Computed values

triclinic GePb2SiC3Sn (space group P1) was studied in GGA-PBEsol, where its excess enthalpy over a mechanical mixture of Cm GeSi3C3Sn and Cm GePb3C3Sn equals -7.166 meV/atom.